Calculated properties

formula	space group	system	functional	remark	result	measured
MoAg	Cmmm	-	PBEsol	-	volume 15.8 Å³/atom	-
HfGeSi$_{2}$O$_{8}$	I-4m2	-2% biaxial strain parallel to (001)	PBEsol	-	volume 10.0 Å³/atom	-
hexagonal La$_{2}$O$_{3}$	-	+1.5% biaxial strain parallel to (0001)	PBEsol	-	lattice constant a 3.963 Å; lattice constant c 5.918 Å; density 6.721 g/cm³; mean distance to the nearest neighbour 2.440 Å; shortest distance from O to its first shell of neighbours 2.373 Å; longest distance from O to its first shell of neighbours 2.707 Å	unstrained La2O3 (hexagonal La2O3 type, P-3m1): density 6.57 g/cm³ (X-ray density from lattice constants, X-ray diffraction); unstrained La2O3 (hexagonal, P-3m1): a = 3.937, c = 6.13 Å
CoAuIn$_{2}$Al$_{2}$	R-3m	-	r2SCAN	-	density of states within about 0.2 eV of the Fermi level 0.490 states/eV per atom	-
Cd2SeTe	P-4m2	+1% biaxial strain in the (001) plane	HSE06@PBE	-	computed smallest direct gap 1.242 eV	-
wurtzite SiGe	P6$_{3}$mc	+3.6% biaxial strain parallel to (0001)	MS2	-	energy relative to the unstrained cell 35.36 meV/atom; mean in-plane stress, positive in tension 6.909 GPa	-
BeCaO$_{2}$	I-42d	-	vdW-DF-cx	-	computed band gap 4.91 eV	-
Al$_{6}$PAs$_{2}$Sb$_{3}$	P3m1	-	r2SCAN	without LO-TO splitting	highest zone-center phonon frequency 431 cm-1	-